Computed values

H/Si(110), reaction H* + H* → H2(g) (recombinative desorption) at two bonded surface atoms (Si-H and Si-H), 1.25 nm² surface cell; transition-state theory on RPBE//r2SCAN+rVV10 (remark: r2SCAN+rVV10 missed its lab check on barriers); log10 of the rate constant of crossing the barrier in s⁻¹ (400 °C) -6.3; log10 of the rate constant of crossing the barrier in s⁻¹ (600 °C) -1.7; log10 of the rate constant of crossing the barrier in s⁻¹ (800 °C) 1.1; log10 of the rate constant of crossing the barrier in s⁻¹ (1000 °C) 3.1